First-principles data

PBEsol on HSE06 geometries run on corundum (aluminium oxide), hafnium–germanium complex (HfAl–GeAl), charge -1, spin 1/2, about C3 symmetry finished: sum of Al atomic spin populations = 0.03 electrons, sum of Ge atomic spin populations = 0.41 electrons, sum of Hf atomic spin populations = 0.15 electrons, sum of O atomic spin populations = 0.41 electrons
HSE06 run on wurtzite AlN (P63mc), C on N's site next to Ge on Al's site, charge -1, spin 1/2, about Cs symmetry (remark: this charge is never the stable one) finished: sum of Al atomic spin populations = 0.18 electrons, sum of C atomic spin populations = 0.00 electrons, sum of Ge atomic spin populations = 0.29 electrons, sum of N atomic spin populations = 0.53 electrons